{"formula": "gas-phase abstraction Sc(Me-amd)Cp2 + H → Sc(CH3NC(CH3)NCH2)Cp2 + H2", "case": "Me-amd: N,N'-dimethylacetamidinate", "xc": "ωB97M-V//ωB97X-D3(BJ)", "Eckart tunnelling correction κ for the highest-energy TS at 100 °C": 2, "Eckart tunnelling correction κ for the highest-energy TS at 200 °C": 1.5, "Eckart tunnelling correction κ for the highest-energy TS at 300 °C": 1.3, "Eckart tunnelling correction κ for the highest-energy TS at 400 °C": 1.2}
{"formula": "gas-phase oxidative addition Ru(acac)2(CO) + HI → RuH(acac)2I(CO)", "case": "acac: acetylacetonate", "xc": "ωB97M-V//ωB97X-D3(BJ)", "Eckart tunnelling correction κ for the highest-energy TS at 100 °C": 1, "Eckart tunnelling correction κ for the highest-energy TS at 200 °C": 1, "Eckart tunnelling correction κ for the highest-energy TS at 300 °C": 1, "Eckart tunnelling correction κ for the highest-energy TS at 400 °C": 1}
{"formula": "gas-phase abstraction reaction of H atoms with W(CH3)6 to give W(CH2)(CH3)5 and H2", "xc": "ωB97M-V//ωB97X-D3(BJ)", "Eckart tunnelling correction κ for the highest-energy TS at 100 °C": 3.8, "Eckart tunnelling correction κ for the highest-energy TS at 200 °C": 2.3, "Eckart tunnelling correction κ for the highest-energy TS at 300 °C": 1.8, "Eckart tunnelling correction κ for the highest-energy TS at 400 °C": 1.5}
{"formula": "gas-phase CH3CH2I activation by Pt(PF3)3 through oxidative addition to yield Pt(C2H5)I(PF3)3", "xc": "ωB97M-V//ωB97X-D3(BJ)", "Eckart tunnelling correction κ for the highest-energy TS at 100 °C": 1.1, "Eckart tunnelling correction κ for the highest-energy TS at 200 °C": 1.1, "Eckart tunnelling correction κ for the highest-energy TS at 300 °C": 1, "Eckart tunnelling correction κ for the highest-energy TS at 400 °C": 1}
{"formula": "protonolysis reaction Pt(CH3)I(CO)2(g) + HI(g) → PtI2(CO)2(g) + CH4(g)", "xc": "ωB97M-V//ωB97X-D3(BJ)", "Eckart tunnelling correction κ for the highest-energy TS at 100 °C": 2.2, "Eckart tunnelling correction κ for the highest-energy TS at 200 °C": 1.6, "Eckart tunnelling correction κ for the highest-energy TS at 300 °C": 1.4, "Eckart tunnelling correction κ for the highest-energy TS at 400 °C": 1.2}
{"formula": "protonolysis reaction TaH2Cl3(g) + H2(g) → TaH3Cl2(g) + HCl(g)", "xc": "ωB97M-V//ωB97X-D3(BJ)", "Eckart tunnelling correction κ for the highest-energy TS at 100 °C": 1, "Eckart tunnelling correction κ for the highest-energy TS at 200 °C": 1, "Eckart tunnelling correction κ for the highest-energy TS at 300 °C": 1, "Eckart tunnelling correction κ for the highest-energy TS at 400 °C": 1}
{"formula": "gas-phase abstraction reaction of SnCl2 with CH3 to give SnCl and CH3Cl", "xc": "ωB97M-V//ωB97X-D3(BJ)", "Eckart tunnelling correction κ for the highest-energy TS at 100 °C": 1.5, "Eckart tunnelling correction κ for the highest-energy TS at 200 °C": 1.3, "Eckart tunnelling correction κ for the highest-energy TS at 300 °C": 1.2, "Eckart tunnelling correction κ for the highest-energy TS at 400 °C": 1.1}
{"formula": "gas-phase abstraction Ir(acac)(CO)2 + O → Ir(CH3C(O)CHC(CH2)O)(CO)2 + OH", "case": "acac: acetylacetonate", "xc": "ωB97M-V//ωB97X-D3(BJ)", "Eckart tunnelling correction κ for the highest-energy TS at 100 °C": 5.2, "Eckart tunnelling correction κ for the highest-energy TS at 200 °C": 2.8, "Eckart tunnelling correction κ for the highest-energy TS at 300 °C": 2.1, "Eckart tunnelling correction κ for the highest-energy TS at 400 °C": 1.7}
{"formula": "gas-phase ligand-exchange reaction SnH3(CH3) + AlH3 → SnH4 + AlH2(CH3)", "xc": "ωB97M-V//ωB97X-D3(BJ)", "Eckart tunnelling correction κ for the highest-energy TS at 100 °C": 1.1, "Eckart tunnelling correction κ for the highest-energy TS at 200 °C": 1, "Eckart tunnelling correction κ for the highest-energy TS at 300 °C": 1, "Eckart tunnelling correction κ for the highest-energy TS at 400 °C": 1}
{"formula": "protonolysis reaction Ta(OH)2Br3(g) + H2O(g) → Ta(OH)3Br2(g) + HBr(g)", "xc": "ωB97M-V//ωB97X-D3(BJ)", "Eckart tunnelling correction κ for the highest-energy TS at 100 °C": 1, "Eckart tunnelling correction κ for the highest-energy TS at 200 °C": 1, "Eckart tunnelling correction κ for the highest-energy TS at 300 °C": 1, "Eckart tunnelling correction κ for the highest-energy TS at 400 °C": 1}